Simulation summary

1. palladium selenide PdSe (space group P42/m, tetragonal), temperature: 300, grain: 50: r2SCAN share of the heat-carrying phonons' scattering that is by four-phonon collisions at 300 K by the Boltzmann equation in r2SCAN 12.4 %, free path beyond which half of the heat is carried at 300 K by the Boltzmann equation in r2SCAN 103.6 nm, share of the lattice thermal conductivity in r2SCAN at 300 K that is left in grains of 50 nm 39 %
2. beta-MnO2 (space group P42/mnm, tetragonal), (110) face: r2SCAN surface energy 1.21 J/m²
3. Au3AsS3 (space group P-43m, cubic): r2SCAN's bands fitted to HSE06's (with spin-orbit coupling) band gap of the bands used, in HSE06 with spin-orbit coupling 1.77 eV
4. SiC (space group Pnma, orthorhombic): HSE06 energy of formation -0.20 eV per atom [measured: SiC (phase not stated): formation enthalpy -65.3 kJ/mol, or -0.338 eV/atom (298 K)]
5. lithium nickel oxide LiNiO2 (space group Pmmn, orthorhombic): r2SCAN+U largest atomic moment 0.92 μB, magnetisation 0.00 T, lead of parallel spins over the best other order -86 meV per magnetic atom
6. barium magnesium bismuth antimonide BaMg2BiSb (space group P2/m, monoclinic): PBEsol, with HSE06's band energies acoustic phonons' share of the electrons' resistance, to the nearest 5% 5 %, momentum relaxation time of electrons 25 fs, electron mobility from full matrix elements, along the best axis 160 cm²/(V s), size of the Seebeck coefficient with 10¹⁸ electrons per cm³, by that model 430 μV/K, electrons' density-of-states mass on HSE06's bands 0.57 mₑ, weighted electron mobility, the mobility times the density-of-states mass to the power 3/2 47 cm²/(V s)
7. yttrium silver telluride YAgTe2 (space group P3m1, trigonal): a fit to the RPA's screening (on r2SCAN's bands) inverse range of the screening 1.20 Å⁻¹
8. Fe-Co-Al compound Fe2Co3Al (space group P-3m1, trigonal): PBEsol phonon-limited resistivity at 300 K along the best direction 4.57 μΩ cm, mean spin polarisation of a current that phonons alone scatter 91 %, size of the mean spin polarisation of a current that phonons alone scatter 91 %, largest spin polarisation along any direction of a current that phonons alone scatter 92 %
9. C15 GdCo2: r2SCAN, Reuss's bound at 300 K Reuss bulk modulus at 300 K by r2SCAN 108.1 GPa
10. hafnium gallium antimonide HfGaSb (space group P4/nmm, tetragonal), (001) face: r2SCAN+rVV10 work function 4.38 eV
11. cadmium cobalt chromium oxide CdCoCr4O8 (space group F-43m, cubic), temperature: 300: Boltzmann equation in PET-OMat, on a structure that the potential relaxed and DFT didn't mean lattice thermal conductivity at 300 K by the Boltzmann equation in a learned potential 16.24 W/(m K), lattice thermal conductivity in its best direction at 300 K by the Boltzmann equation in a learned potential 16.24 W/(m K), lattice thermal conductivity in its worst direction at 300 K by the Boltzmann equation in a learned potential 16.24 W/(m K), ratio of the best direction's lattice thermal conductivity to the worst's at 300 K by the Boltzmann equation in a learned potential 1.00, mean lattice thermal conductivity with one isotope of each element at 300 K by the Boltzmann equation in a learned potential 16.60 W/(m K), mean width of the phonons, as a share of their frequency, at 300 K by the Boltzmann equation in a learned potential 0.70 %
12. Fe-Co-Ni compound Fe3Co3Ni2 (space group R-3m, rhombohedral): r2SCAN largest atomic moment 3.08 μB, magnetisation 2.07 T, size of the spin polarisation at Fermi level 60 %, lead of parallel spins over the best other order 164 meV per magnetic atom